DFT results

Cu3 La3 Sb4 (space group I-43d, No. 220) | HSE06 | onset of strong absorption (10 per μm): 1.347 eV | reflectance at 589 nm: 54.42 % | refractive index at 589 nm: 4.615 | extinction coefficient at 589 nm: 2.996 | refractive index at 193 nm: 1.175 | extinction coefficient at 193 nm: 2.375
As4 Ba1 Ca1 Mg4 (space group Cmmm, No. 65) | r²SCAN | onset of strong absorption (10 per μm): 2.224 eV | reflectance at 589 nm: 36.09 % | refractive index at 589 nm: 3.990 | extinction coefficient at 589 nm: 0.273 | refractive index at 193 nm: 1.229 | extinction coefficient at 193 nm: 2.196
F1 Na3 S1 (space group Pm-3m, No. 221) | r²SCAN | onset of strong absorption (10 per μm): 4.236 eV | reflectance at 589 nm: 8.937 % | refractive index at 589 nm: 1.853 | extinction coefficient at 589 nm: 0.000 | refractive index at 193 nm: 2.333 | extinction coefficient at 193 nm: 0.671
Cd1 Cu2 O2 Si1 Te2 (space group C2, No. 5) | HSE12 | onset of strong absorption (10 per μm): 3.060 eV | reflectance at 589 nm: 24.38 % | refractive index at 589 nm: 2.948 | extinction coefficient at 589 nm: 0.084 | refractive index at 193 nm: 2.142 | extinction coefficient at 193 nm: 1.838